| Compound | System | Method | Remark | Transition level above valence band of amorphous In2O3 (+4/+2) [eV] | Transition level above valence band of amorphous In2O3 (+2/0) [eV] |
|---|---|---|---|---|---|
| an O vacancy with added NH near the interface of amorphous HfO2 on amorphous In2O3 | 5.4 Å into the amorphous HfO2 from interface 1 | DFT-HSE06 | one site in one model; the passivant doesn't stay bonded at the defect; a nearby site is lower; a lower state of another sort isn't counted; includes a wider rearrangement of the stack; this method missed its lab check | 1.39 | 1.50 |